Computed values

formula & space group & method & ΔH$_{f}$ [eV atom⁻¹] \\
\hline
Tl$_{2}$TeS$_{3}$ & Pnma, orthorhombic & r2SCAN & -0.3 \\